## V6O11 in P-1
r²SCAN+rVV10 results
density ρ: 4.76 g/cm³
decomposition energy (negative if stable): 0 meV atom⁻¹
cohesive energy of the solid: 6.30 eV/atom
D(EF): 0.28 per eV per atom

## LaFe3Al2 in Cmmm, (010) surface
DFT-r2SCAN results
surface energy: 1.59 J/m2

## Sn9(SCN)7NSF8 in Cm, no spin
HSE06+D3 results
calculated band gap Eg: 3.06 eV

## tetragonal Au2Er(110) in I4/mmm
DFT-r2SCAN results
remark: on (110), next to Er
dissociative adsorption barrier of gas-phase CO2 (r2SCAN): 0.522 eV
CO2 dissociation barrier relative to the adsorbed molecule at the r2SCAN level: 1.00 eV
transition-state (TS) energy for CO2 splitting at the r2SCAN level: 0.52 eV